First-principles data

compound	space group	case	theory	remark	log10 of the equilibrium association constant K = [XY]/([X][Y]) in dilute solution at 100 °C (pair and free-solute concentrations per host atom)	log10 of the equilibrium association constant K = [XY]/([X][Y]) in dilute solution at 400 °C (pair and free-solute concentrations per host atom)
aluminium (Al)	Fm-3m, #225	Mg-O pair (Mg on Al's site and interstitial O), 108-site supercell	r2SCAN	not checked against measurements; only an order of magnitude, with no vibrational entropy	3.6	2.3
Cu	Fm-3m	Ta-O pair (Ta on Cu's site and interstitial O), 108-site supercell	RPBE on rescaled r2SCAN geometries	not checked against measurements; only an order of magnitude, with no vibrational entropy	14.9	8.6
copper dialuminide (CuAl2)	I4/mcm, #140	C-O pair (interstitial C and interstitial O), θ phase structure, 96-site supercell	r2SCAN	not checked against measurements; only an order of magnitude, with no vibrational entropy	2.7	2.0
iridium (Ir)	Fm-3m, #225	C-O pair (interstitial C and O off-centre on a vacant Ir site), 108-site supercell	RPBE on rescaled r2SCAN geometries	not checked against measurements; may include binding to the vacancy beside O; the interaction reaches far, so further shells and periodic images may matter; only an order of magnitude, with no vibrational entropy	14.8	8.4